optB88-vdW//rev-vdW-DF2 predicts that the reaction Ru(chd)(CO)3* → Ru(cyclo[CH2CHCHCHCHCH])(CO)3* + H* on Ru(0001) precovered with 7.5 CO per nm² (1.59 nm² cell, chd: 1,3-cyclohexadiene) (remark: the same calculation in rev-vdW-DF2 missed its lab check on clean surfaces' barriers; the barrier may be too high, as the path starts above the reactants' lowest state) has a barrier height from the adsorbed reactant to the transition state of 1.53 eV, a reverse reaction barrier with respect to separately adsorbed products of 1.34 eV and a transition-state energy relative to the gas-phase reactant of -1.50 eV. hybrid DFT (HSE06) predicts that an interstitial hydrogen atom (H_i) in α-quartz silicon(IV) oxide (charge 0, spin 1/2, about C2 symmetry, nucleus: O with 2 Si at 1.61 Å, 2.31 Å from the atom with the most spin, mean of 2 alike) (remark: this charge is never the stable one) has a l = 1 component of the spin population in the atom's PAW sphere of 0.019 electrons. vdW-DF2 gives dicobalt hexacarbonyl tert-butylacetylene adsorbed on Mo(110), with half a layer of O in threefold hollows (2×1) (coverage 0.55 per nm², reacted: 1 of its O on 2 Mo, 1 of its Co on 2 Mo, rearranged, and in the adsorbate 1 Co-C bond opened and 1 C-C and 1 Co-C bonds formed) (remark: not checked against measurements; other products may be lower) an E_ads for reactive adsorption from the gas phase (negative if exothermic) of -0.50 eV. HSE06 on r2SCAN geometries predicts that an added indium atom in amorphous silicon oxycarbide with 9% C and no H (defect charge +1, ensemble average over cells) (remark: not checked against measurements; the glass is a bond-switching model; a lower path may be missing) has a migration energy barrier to a distance of 10 Å, referenced to the lowest site of 1.49 eV. optB88-vdW//rev-vdW-DF2 predicts that the reaction NH3* + O* → NH2* + OH* on Rh(111) (remark: the same calculation in rev-vdW-DF2 missed its lab check; a lower minimum lies just before the saddle) has a barrier height from the separately adsorbed reactants of 1.03 eV. hybrid DFT (HSE06) predicts that Au on W's site in 2H-WSe2 (space group P63/mmc) has an Au–Se nearest-neighbour bond length for charge -2 of 2.45 Å and a Δr(Au) from the lattice site, q = -2 of 0.64 Å. r2SCAN on r2SCAN+rVV10 geometries gives the adsorbed product of the step SiMe3(NMe2) → SiMe3* + NMe2* on bare Al(111) (coverage 0.91 per nm²) (remark: the product may have lower forms) a work function with the adsorbate present of 3.86 eV. HSE06//r2SCAN+rVV10 gives the reaction HF(g) → HF(surface, split or whole) on HF-covered GaAs(110) (4.4 HF/nm², initially bare) (lateral cell area of 1.35 nm²) (remark: r2SCAN+rVV10 missed its lab check on metals) an average reaction energy from zero to this coverage of -0.87 eV and an incremental reaction energy, averaged from 2.2 per nm² up to this coverage of -0.93 eV. r2SCAN+rVV10 gives an isolated slab with 8 metal-atom layers built from bulk P42/nmc Hf0.5Zr0.5O2 in the (001) orientation (indexed using lattice parameters 3.6, 3.6 and 5.2 Å, Hf planes alternating with Zr planes, 2 exchange(s) of type O → 2 F per 26 Å² on each of the two surfaces) (remark: not checked against measurements; the film left that phase as it relaxed, and what it became depends on the search) a Δd_1,2/d_bulk (cation layers counted from the surface, average of both surfaces) of -1.2 %, a Δd_2,3/d_bulk (cation layers counted from the surface, average of both surfaces) of -2.1 %, a Δd_3,4/d_bulk (cation layers counted from the surface, average of both surfaces) of -1.9 % and a Δd_4,5/d_bulk (cation layers counted from the surface, average of both surfaces) of -2.0 %. ωB97M-V//r2SCAN+rVV10 gives TiBr4 adsorbed on hydroxylated monoclinic ZrO2(-111), with 4.5 bridging OH per nm² (coverage 0.75 per nm², intact) (remark: not checked against measurements; a bond of the surface opens) an adsorption energy, defined as E(adsorbate/surface) − E(surface) − E(free adsorbate) of -3.02 eV. LAK ΔSCF on r2SCAN geometries gives an O atom (of a hydroxyl; neighbours Ga at 1.88 Å (which has 4 O), Zn at 2.07 Å (5 O), Zn at 2.27 Å (5 O); H at 1.001 Å; 1.0 Å from the defect) at interstitial H (charge +1; as a hydroxyl; nearest metals Ga at 2.2 Å, Zn at 2.4 Å, Zn at 2.5 Å, Zn at 2.6 Å and Ga at 2.7 Å) in amorphous gallium zinc oxide with an atomic Ga:Zn ratio of 1:1 (remark: a learned potential made the glass; without the cell's charged background, about 0.2 eV higher per unit of positive charge) an O 1s BE shift vs. mean O BE of the defect-free film of 2.03 eV. ωB97X-D3(BJ) predicts that the gas-phase TS connecting the reactants MoO2Br2 and SiF(OSiH3)3 with the products MoO2BrF and SiBr(OSiH3)3 (singlet path; second reactant: a molecular model of a fluoride; surface modeled: silica) has a d(Mo–Br) of the breaking bond of 2.58 Å, a Mayer bond order (MBO) of the Mo–Br bond being broken of 0.69, a d(Si–F) of the breaking bond of 1.89 Å, a Mayer bond order (MBO) of the Si–F bond being broken of 0.49, a distance between the Mo and F atoms of the bond being made of 2.14 Å and a Mayer bond order (MBO) of the Mo–F bond being formed of 0.27. HSE06 on r2SCAN+rVV10 geometries gives P42/nmc tetragonal Hf0.5Zr0.5O2, Y on 6.25% of cation sites, compensating O vacancies on 1.56% of O sites (0% biaxial strain relative to the polar phase's (111) plane, lowest-energy orientation for this phase, one Hf15Zr15Y2O63 SQS cell) (remark: not checked against measurements) a calculated band-gap energy (counting any defect levels) of 5.82 eV. DFT (r2SCAN) gives a Ga atom (neighbours O at 1.81, 1.82 and 1.83 Å; nearest metal Ga at 2.75 Å; 1.76 Å from the defect) at an O vacancy (charge +1; the missing O was bonded to 2 Ga and 1 Zn; nearest metals Ga at 1.8 Å, Ga at 1.8 Å, Zn at 2.7 Å, Ga at 3.5 Å and Zn at 3.5 Å) in amorphous indium gallium zinc oxide with an atomic ratio of In:Ga:Zn = 2:3:1 (remark: not checked against measurements; a learned potential made the glass; this method's Ga and In couplings were 30 to 70% too small in two measured radicals; the isotropic part lacks core polarization; this form is never the stable one in HSE06) an a_iso for ⁶⁹Ga of 600 MHz, a ⁶⁹Ga principal HFCC (smallest in magnitude) of 546 MHz, an intermediate-magnitude principal value of the ⁶⁹Ga hyperfine tensor of 551 MHz and a ⁶⁹Ga hyperfine tensor eigenvalue of greatest magnitude of 704 MHz. r2SCAN ΔSCF on r2SCAN+rVV10 geometries gives a Sn atom (bonded to 4 Br) of gaseous tin tetrabromide (SnBr4) (isolated molecule) (remark: its calibration, in a metal, may not carry over) a Sn 3d5/2 BE (vs. E_vac, one-point calibration to experiment) of 494.53 eV. DFT (PBEsol) gives a Cu self-adatom on Cu(111) with 25 at.% Co in the outermost layer (remark: the program warned about an electronic state; the added element's arrangement is assumed) a minimum adatom–Co distance in the ground-state adsorption geometry of 2.28 Å, a h_ad at the global-minimum site (zero at the clean surface's outermost atom) of 1.78 Å, a Bader charge at the preferred adsorption site of 0.04 e and an adatom local spin magnetic moment, magnitude, by Hirshfeld analysis at the energetically most favorable site of 0.03 μB. RPBE//r2SCAN+rVV10 gives an inhibitor layer of (diethylamino)trimethylsilane (bound by SiMe3(NEt2) → SiC7H18N* + ½ H2) on pristine (100) surface of TiN (lateral cell area: 1.78 nm²) (remark: r2SCAN+rVV10 missed its lab check on layers' densities and losses; this layer may not form) an incremental reaction energy per molecule from 0 to 0.6 molecules per nm² of 1.36 eV, an incremental reaction energy per molecule from 0.6 to 1.1 molecules per nm² of 1.81 eV, an incremental reaction energy per molecule from 1.1 to 1.7 molecules per nm² of 1.76 eV and an incremental reaction energy per molecule from 1.7 to 2.2 molecules per nm² of 2.08 eV. PBEsol on r2SCAN geometries predicts that vacancy-mediated zirconium diffusion in tetragonal titanium trialuminide (TiAl3) (space group #139) (substituting for Al, as a complex with a vacant Al site) (remark: not checked against measurements; the host rearranges differently round the pair and the lone vacancy) has a vacancy–solute binding energy, positive for attraction of 0.74 eV. HSE06-D3(BJ)//r2SCAN+rVV10 predicts that the ligand transfer F* + Al(CH3)3 → CH3* + AlF(CH3)2, which hands CH3 to a top Ca atom (originally bonded to 7 F) on (111) facet of CaF2 (lateral cell area of 1.52 nm²) (remark: not checked against measurements) has an energy of adsorption before the reaction step (negative if bound) of -1.66 eV. HSE06 on r2SCAN geometries gives an ordered alloy with magnesium at a site fraction x = 1/16 on the silicon sublattice of elemental silicon (Si) (space group #227) (cell formula Si15Mg, SG F-43m, charge 0, tensile axis [111], other σ_ij = 0) (remark: on a coarse k-mesh that may miss the band edges) an E_g at the highest stress reached in r2SCAN (highest filled to lowest empty state, 0 if the impurity supplies carriers) of 0.00 eV. DFT (r2SCAN) gives B on Si's site next to a vacancy of N in Si2N2O (space group Cmc21) (charge 0, atom: O with 1 B at 1.38 Å and 1 Si at 1.65 Å, 1.4 Å from the defect) a ground-state partial charge on oxygen from Bader analysis of -1.63 e and a change in O Bader charge relative to the perfect crystal of 0.01 e. DFT (r2SCAN) gives tellurium replacing oxygen (Te_O) in sapphire (aluminium oxide) (charge 0, atom: O with 4 Al at 1.80 to 2.25 Å, 2.8 Å from the defect) a ground-state partial charge on oxygen from Bader analysis of -1.67 e and a change in O Bader charge relative to the perfect crystal of 0.00 e. ωB97M-V//ωB97X-D3(BJ) gives gaseous SiCl(NH2)3 (name: triaminochlorosilane) (remark: not checked against measurements) a vertical ionization potential of 9.58 eV and an adiabatic ionisation energy of 9.00 eV. RPBE-D3//r2SCAN+rVV10 gives Zr(NMe2)4 adsorbed on amorphous InGaZnO4 with 6.9 OH per nm² (coverage 0.86 per nm², reacted: ZrC8H25N4 (with H from the surface, on Ga and O)) (remark: not checked against measurements; one small patch, and a learned potential made the glass; the surface is metastable, as it has a lower form; other products may be lower) an E_ads for reactive adsorption from the gas phase (negative if exothermic) of -3.56 eV.